1. tetragonal NbRu (P4/mmm), (101)-oriented surface, top layer NbRu, then NbRu: DFT (r2SCAN) surface energy 2.00 J/m2
2. CuBS2 (P21), (10-1) surface, ending in Cu over S, from the bulk band edges: hybrid DFT (HSE06) ionization energy 6.06 eV